formula  case  functional  remark  g(EF) for cation layer 1 [per eV per cation]  g(EF) for cation layer 2 [per eV per cation]  g(EF) for cation layer 3 [per eV per cation]  g(EF) for cation layer 4 [per eV per cation]  g(EF) for cation layer 5 [per eV per cation]  g(EF) for cation layer 6 [per eV per cation]
metal-ferroelectric-metal stack of (001)-oriented Pca2_1 Hf0.5Zr0.5O2 and Ni(001) electrodes at zero bias  10 cation planes thick, ordered alloy, fcc Ni strained to fit the film, abrupt single-domain model, polarization counted from cubic fluorite, planes counted from the interface that the polarization points away from  r2SCAN+rVV10  not checked against measurements  0.038  0.0022  0.00013  1.1e-05  1.1e-06  1.9e-06
a shorted capacitor of polar (Pca21) Hf0.5Zr0.5O2 (001) between Pd(110) electrodes  8 cation planes thick, ordered alloy, fcc Pd strained to fit the film, abrupt single-domain model, polarization counted from cubic fluorite, polarized from bottom to top, with one O moved from the film's outermost layer into the electrode at the bottom interface, one per 79 Å², neutral cell, planes counted from the interface that the polarization points away from  r2SCAN+rVV10  not checked against measurements; an electrode reconstructed; the defect may be spread over several sites  0.030  0.0019  0.00011  9.2e-06  2.6e-05  0.00038